DFT results

[r²SCAN+rVV10] p(2×2) buckled-dimer reconstruction of clean Si(100), band of the umbrella of CH3 bonded to N (4 modes per cell) at the reacting site after the step Hf(NEtMe)4 → Hf(NEtMe)3* + NEtMe*, 1.2 nm² cell (remark: not checked against measurements; this method's intensities are noisy on Si and Ge, and weak ones by twofold or more; the product may have lower forms): integrated IR absorption intensity per cell, polarised along the surface normal = 1.4 km/mol